compound  space group  system  method  remark  result
Ba2UCu2S5  C2/m  neutral Cu vacancy, 30-atom cell  PBEsol+U  doubtful: the moment doesn't fit the electron count, so bands are partly filled on this k-mesh  net spin moment of the cell 5.129 μB; largest spin moment on one atom 1.777 μB
La<sub>5</sub>Pd<sub>5</sub>Zn<sub>2</sub>  C2/m, #12  neutral point defect Pd<sub>Zn</sub>, cell size N<sub>atoms</sub> = 36  DFT-r2SCAN  -  density of states within about 0.4 eV of the Fermi level 0.622 states/eV per atom
Sr<sub>2</sub>Ag<sub>2</sub>In(1 0 0) surface  C2/c, #15  d<sub>slab</sub> = 5.1 Å  r2SCAN+D4  doubtful: it includes the strain energy of another functional's geometry  surface energy 0.66 J/m²
LaAu<sub>2</sub>Zn<sub>2</sub>(1 0 0) surface  I4/mmm, #139  d<sub>slab</sub> = 8.2 Å  DFT-PBEsol  -  density of states within about 0.2 eV of the Fermi level 0.603 states/eV per atom
orthorhombic Ti<sub>3</sub>Sn  -  -  PET-OMAD-S (machine-learned potential)  -  energy of formation -0.35 eV per atom
beta-rubidium silanide  -  neutral point defect V<sub>H</sub> (site 1 of 2), cell size N<sub>atoms</sub> = 30  HISS  -  calculated widest gap near the Fermi level 2.270 eV; calculated gap between filled and empty levels 2.270 eV; net spin moment of the cell 1 μB; largest spin moment on one atom 0.083 μB
potassium hexafluoroarsenate(11-20) surface  R-3m, #166  d<sub>slab</sub> = 7.5 Å  HISS  -  electron affinity 2.69 eV
Co8Pt3  C2/m  -  vdW-DF2  -  density of states within about 0.4 eV of the Fermi level 1.235 states/eV per atom; spin polarisation near the Fermi level -51.80 %; largest spin moment on one atom 1.678 μB